DFT results

Within r2SCAN+rVV10, Ta_6/β-Si3N4(0001) (bare surface) (lowest form found, unreacted with the surface) (remark: this method missed its lab check; an atom lies within the surface; the intact adatom is only metastable; rests on an intact structure that is metastable against reacting with the surface; the surface is metastable, as it has a lower form; the flat form isn't level) is found to have an energy required to detach a single atom from the cluster onto the bare surface as an isolated adatom of -1.90 eV.

Co5 cluster adsorbed on clean RuAl(110) (lowest form found, unreacted with the surface) was studied in RPBE (remark: the same calculation in r2SCAN+rVV10 missed its lab check; a larger cell may hold a lower, longer shape), where its energy required to detach a single atom from the cluster onto the bare surface as an isolated adatom equals 0.45 eV.

Mg_5 on clean Ge(100)-p(2×2) with buckled dimers (lowest form found, unreacted with the surface) was studied in r2SCAN+rVV10 (remark: this method missed its lab check; an atom lies within the surface; may include a change of the surface itself; a larger cell may hold a lower, longer shape; the flat form isn't level), where its energy required to detach a single atom from the cluster onto the bare surface as an isolated adatom equals 0.35 eV.